First-principles data

HfW3C2N2 (R-3m) was studied in PET-OMat-S (machine-learned potential), where its bulk modulus equals 313 GPa. Within SevenNet-l3i5 (machine-learned potential), V6PdPt (Pm-3) is found to have a bulk modulus of 196 GPa. YPdHg (P-62m) was studied in PET-MAD-S 1.6 (machine-learned potential), where its bulk modulus equals 86 GPa. Within r2SCAN, Mg5Ru4In (P4/mmm) is found to have a bulk modulus of 92 GPa. ScSeCl (Pmmn) was studied in optPBE-vdW, where its bulk modulus equals 29 GPa. Within PET-OMat-S (machine-learned potential), CaPt2ZnGa (P4/nmm) is found to have a bulk modulus of 101 GPa. Within MACE-MPA-0 (machine-learned potential), NiPt7Sn (Imm2) is found to have a bulk modulus of 219 GPa. Within HSE06, Ba5Cd (C2/m) is found to have a bulk modulus of 10 GPa. Within PBEsol, Sr2Ca3Ni2 (C2/m) (using the Sr2Ca3Pt2 cell parameters) is found to have a bulk modulus of 25 GPa. Within BEEF-vdW, Cr3Ir (Pm-3m) is found to have a bulk modulus of 270 GPa. Hf5C4As (Immm) was studied in r2SCAN, where its bulk modulus equals 208 GPa. HgIn2O4 (Fd-3m) was studied in HSE06, where its bulk modulus equals 146 GPa.